Calculated properties

compound  symmetry  theory  formation energy [eV per atom]
SnZn3O4  C2/m  SevenNet-l3i5 (machine-learned potential)  -1.1